Simulation summary

Calculations on a freestanding (100)-oriented HfO2 thin film 8 cation layers thick, cut from the ferroelectric orthorhombic Pca2_1 phase (polar c direction, relaxed lateral lattice parameters, as-cut area basis, both faces bare) with r2SCAN+rVV10 (remark: not checked against measurements) yield an ECoN in cation layer 1 from the surface (mean of both sides) of 4.9, an ECoN in cation layer 2 from the surface (mean of both sides) of 6.2, an ECoN in cation layer 3 from the surface (mean of both sides) of 6.5 and an ECoN in cation layer 4 from the surface (mean of both sides) of 6.7.

Calculations on a freestanding (001)-oriented ZrO2 thin film 2 cation layers thick, cut from the ferroelectric orthorhombic Pca2_1 phase (bulk polarization along c, both surfaces with 2 H2O adsorbed apiece per 27 Å² cell, surface polarity assigned as cleaved) with r2SCAN+rVV10 (remark: not checked against measurements; the film left that phase as it relaxed, and what it became depends on the search) yield an effective coordination number CN_eff for cation plane 1, starting from the surface with positive polarization charge of 6.6 and an effective coordination number CN_eff for cation plane 2, starting from the surface with positive polarization charge of 6.6.